First-principles data

formula & space group & system & theory & result \\
\hline
hexagonal perovskite RbMgH3 & P63/mmc & - & DD-RSH-CAM with spin-orbit coupling & calculated band gap E$_g$ 5.0 eV \\
CdCsP & P4/nmm, #129 & - & HSE06 & calculated band gap E$_g$ 1.1 eV \\
cubic barium titanium oxide & - & - & HSE06 & net spin moment 0.0 μB per atom \\
Li4CrMn2P3 & C2/m & - & r2SCAN & maximum on-site magnetic moment 3.80 μ_B; μ_0M_s 0.00 T; FM stabilisation energy against the most favourable competing order -513 meV per magnetic atom \\
AsFeNiO$_5$ & P4$_1$22, #91 & - & r²SCAN+U & V/N 12 Å^3/atom \\
Cu2NiSnO4 & P2/m & - & r²SCAN+U & heat of formation -1.2 eV/atom \\
tetragonal YIrPtGa2 & P4/nmm, no. 129 & non-spin-polarized & PBE & G 28 GPa; Young's modulus 79 GPa \\
BaHfP2 & R-3m & - & r2SCAN & G 49 GPa; Young's modulus 121 GPa \\
AgNa$_2$O$_2$ & Immm, #71 & - & r2SCAN & net spin moment 0.0 μB per atom \\
CrO$_3$V & R3c, #161 & double counting: following, kelvin: 600 & PBEsol+DMFT at 600 K, paramagnetic & calculated energy gap of the paramagnetic state from dynamical mean-field theory 0.9 eV; largest PM-state long-lived site magnetic moment along one axis calculated with DMFT 2.9 μ_B; largest instantaneous local magnetic moment along one axis from DMFT 3.02 μ_B \\
As$_3$Au$_2$Li$_7$ & Imm2, #44 & spin-paired calculation & r2SCAN & V/N 15 Å^3/atom \\
HfNO$_2$Y & P1, #1 & - & r2SCAN & calculated band gap E$_g$ 3.5 eV \\